First-principles data

Calculations on Co4Ni (Immm) (-1.2% biaxial strain in the (100) plane) with DFT-r2SCAN yield a volume of 11 Å³/atom.
With vdW-DF-cx, we obtain for SnTaSbO$_6$ (C2, No. 5) an orientationally averaged effective hole mass (harmonic average) of 1.216 m0.
Calculations on SrPdAu4 (P-6m2) with DFT-PBEsol (remark: without LO-TO splitting) yield a top zone-centre optical mode of 197 cm^-1.
With MS2, we obtain for K$_2$SnH$_6$ (potassium tin hydride) (Fm$\bar{3}$m, No. 225) a computed E$_g$^dir of 2.225 eV.
With DFT-HSE06, we obtain for La$_2$BiO$_2$ (lanthanum bismuth oxide) (I4/mmm, No. 139) (-1.6% (001) biaxial strain) a volume of 23 Å³/atom.
Calculations on RbAsCl3F (P1) (-4.5% biaxial strain in the (001) plane) with SevenNet-l3i5 (machine-learned potential) (remark: doubtful: it relaxed to a cell whose proportions differ from the given one's by over 8%) yield an elastic strain energy of 5.943 meV atom⁻¹ and a half-trace of the in-plane stress tensor (compression negative) of -0.771 GPa.
With GFN1-xTB (tight binding), we obtain for HfSi$_5$C$_6$ (R3, No. 146) (+1.5% (0001) biaxial strain) a computed E$_g$^dir of 1.591 eV.
With DFT-PBEsol, we obtain for Li$_2$O (lithium oxide) (P4$_2$/mnm, No. 136) a lowest zone-centre optic mode frequency (negative when imaginary) of 148.8 cm^-1, a mean κ$_{lat}$ (T = 300 K) of 19.08 W/(m·K), an in-plane (⊥ c) lattice thermal conductivity at 300 K of 15.47 W/(m·K), a κ$_L$ along the c axis at 300 K of 26.30 W/(m·K) and an isotropic average of the lattice thermal conductivity tensor at 300 K in the absence of isotopic disorder of 19.68 W/(m·K).